{"compound": "InGaZnO₄ in the amorphous state", "system": "O atom (neighbours Ga at 1.85 Å (which has 4 O), In at 2.21 Å (5 O), In at 2.28 Å (5 O), Zn at 2.40 Å (5 O); 3.46 Å from the defect) at an O vacancy holding two H (charge +1; as one H on metal and a hydroxyl; the missing O was bonded to 1 In and 2 Ga; nearest metals Ga at 2.0 Å, Ga at 2.2 Å, In at 2.3 Å, Zn at 2.9 Å and Zn at 3.0 Å)", "method": "r2SCAN meta-GGA", "remark": "a learned potential made the glass; it may ionize in a larger cell; this form is never the stable one in HSE06", "l = 0 component of the spin population in the atom's PAW augmentation sphere [electrons]": 0.008, "l = 1 projected spin population in the atom's PAW augmentation sphere [electrons]": 0.027}